Within DFT (PBEsol), a neutral Sn monovacancy in ordered Sn0.5Ge2.5C (P1) (32-atom cell, μi = μi(pure element)) is found to have a formation energy of 2.56 eV. Within HSE06 hybrid DFT, the (010) Cd4HgSeTe4 surface (Cm) (film 9.1 angstroms in thickness) is found to have a mean nearest-neighbour distance of 2.732 Å, a film thickness t from the outermost nuclear positions of 7.468 Å and a shortest interatomic distance of 2.595 Å. A neutral La antisite on the Ir site in LaIrZn (Pnma) (24-atom cell, μi = μi(pure element)) was studied in HSE06 hybrid DFT (remark: doubtful: it includes the strain energy of another functional's geometry), where its formation energy equals 3.34 eV. BaYCo4P4 (P4/mmm) was studied in DFT (PBEsol), where its electronic DOS in a window of about ±0.4 eV centered on the Fermi energy equals 0.735 states/eV per atom. Cd-site Mn (site 4 of 5) in Cd5HgTe6 (P1) (1/10 substitution) was studied in N12-SX, where its calculated max. energy gap near EF equals 1.113 eV, its calculated energy of the lowest unoccupied state relative to the highest occupied state equals 1.113 eV, its net μ_spin per cell equals 5 Bohr magnetons and its largest local magnetic moment (spin contribution) equals 4.314 Bohr magnetons. Within HSE06 hybrid DFT, Ba4Au3 (P-1) is found to have an electronic DOS in a window of about ±0.4 eV centered on the Fermi energy of 0.597 states/eV per atom. Bi-site Ti in GeBi2Te4 (R-3m) (1/8 substitution) was studied in rVV10, where its energy of substitution equals -0.44 eV. A neutral N interstitial in Cr3GaC (Cmcm) (30-atom cell) was studied in DFT (PBEsol), where its largest displacement magnitude among host-lattice atoms equals 0.149 Å.